Simulation summary

r2SCAN+rVV10 run on As(0001) contact to monolayer antimonene finished: W_ad (unrelaxed) = 0.235 J m⁻², vertical separation d_z at the interface = 3.429 Å, WF of the contact = 4.360 eV, ΔE_vac on adding the sheet = -0.200 eV